Calculated properties

spinel CdY2S4 (Fd-3m, No. 227) by r²SCAN => E_f -2.0 eV atom⁻¹
SnCdCu2Te3S (Cm, No. 8) by r2SCAN+rVV10 => E_f -0.3 eV atom⁻¹
SrBa3O4 (Pm-3m, No. 221) by r²SCAN => E_f -2.8 eV atom⁻¹
Sc3TlB (Pm-3m) by r2SCAN+rVV10 => E_f -0.4 eV atom⁻¹
GaZn3Ca2 (Cm, No. 8) by r²SCAN => E_f -0.4 eV atom⁻¹
Zn2CaP2 (P-3m1, No. 164) by r2SCAN+rVV10 => E_f -0.8 eV atom⁻¹
In2La5 (Ibam, No. 72) by r²SCAN => E_f -0.4 eV atom⁻¹
Zn3BeSe4 (I-42m) by LDA => E_f -0.7 eV atom⁻¹
Hg3OCl4 (P213, No. 198) by r2SCAN+rVV10 => E_f -0.8 eV atom⁻¹
Ba2GeSe4 (P21/m, No. 11) by r2SCAN+rVV10 => E_f -1.6 eV atom⁻¹
strontium scandate (Cmcm, No. 63) by r²SCAN => E_f -3.6 eV atom⁻¹
AgZr3N (Cmcm, No. 63) by r²SCAN => E_f -0.9 eV atom⁻¹
AlPt15Si24 (P3m1, No. 156) by r²SCAN => E_f -0.5 eV atom⁻¹
NASICON-type Nb2P3O12 by r2SCAN+rVV10 => E_f -2.6 eV atom⁻¹
HgCd8Be7O16 (I-4) by r2SCANh => E_f -1.8 eV atom⁻¹
Ba3NaO (Amm2, No. 38) by r²SCAN => E_f -1.1 eV atom⁻¹
Al2YbGe2 (P-3m1, No. 164) by r²SCAN => E_f -0.5 eV atom⁻¹
AlNiNd (P-62m, No. 189) by r²SCAN => E_f -0.5 eV atom⁻¹
Pt2V4CN (P-3m1, No. 164) by r²SCAN => E_f -0.8 eV atom⁻¹
Ti3PtN2 (P63/mmc, No. 194) by r²SCAN => E_f -1.6 eV atom⁻¹
BiInS (Pnma) by r2SCAN+rVV10 => E_f -0.5 eV atom⁻¹
Sc2Ni3Ru (P63/mmc) by r²SCAN => E_f -0.5 eV atom⁻¹
Ga16Mg7PbTe16Se16 (C2, No. 5) by HSEsol => E_f -0.7 eV atom⁻¹
Hg3Te2S (Imm2) by r2SCAN+rVV10 => E_f -0.2 eV atom⁻¹